We ran r2SCAN meta-GGA on Zr3ZnGa3 in C2/m and found that its single-crystal elastic constant C44 is 118 GPa, its single-crystal elastic constant C55 is 68.9 GPa, its single-crystal elastic constant C66 is 82.3 GPa, its single-crystal elastic constant C15 is -0.1 GPa, its single-crystal elastic constant C25 is -2.1 GPa and its single-crystal elastic constant C35 is 2.2 GPa.

We ran r²SCAN+U+rVV10 on triclinic Sn2MoF8 in P-1 and found that its single-crystal elastic constant C11 is 34.4 GPa, its single-crystal elastic constant C12 is 13.2 GPa, its single-crystal elastic constant C13 is 15.6 GPa, its single-crystal elastic constant C22 is 40.5 GPa, its single-crystal elastic constant C23 is 18.4 GPa and its single-crystal elastic constant C33 is 54.4 GPa.